Q: What does mBEEF give for Rb2YScS4 (P2/m)?
A: The harmonic mean of the directional hole effective masses is 0.637 m_0.

Task: estimate the HSE06 result for GaAlN2 (P-4m2) (at 7.5 GPa).
Answer: calculated energy band gap 4.3 eV

Task: estimate the PBEsol result for MgSiO3 (C2/m) (+2.4% biaxial strain in the (001) plane).
Answer: ΔE vs. the undeformed cell 9.798 meV atom⁻¹ and average in-plane normal stress (+ tensile, − compressive) 6.495 GPa

Q: What does PBEsol give for marcasite-type FeSe2 (Pnnm) (+3% biaxial strain in the (010) plane) (remark: without LO-TO splitting)?
A: The highest Γ-point phonon frequency is 307 cm⁻¹.

Q: What does r2SCAN give for HfAgGa (P-6m2) (on the lattice of HfAgSi)?
A: The average distance from each atom to its closest neighbor is 2.651 Å and the ⟨dNN⟩ (Ga site, 3-fold coordination) is 2.500 Å.

Q: What does r2SCAN give for Al2CO (R-3m) (+2.25% biaxial strain in the (10-10) plane)?
A: The ΔE vs. the undeformed cell is 13.13 meV atom⁻¹ and the average in-plane normal stress (+ tensile, − compressive) is 9.283 GPa.

Q: What does PBEsol give for Pb2SnS2Te (P3m1)?
A: The elastic stiffness coefficient c44 is 49.22 GPa, the Poisson's ratio (Voigt–Reuss–Hill average) is 0.263, the longitudinal wave speed cL in a polycrystal is 3.611 km/s, the vt (polycrystal) is 2.047 km/s and the Debye temperature from elastic wave velocities is 224.9 K.

Task: estimate the r2SCAN+rVV10 result for LaPbS2Cl (P2_1/m).
Answer: enthalpy of formation -1.8 eV atom⁻¹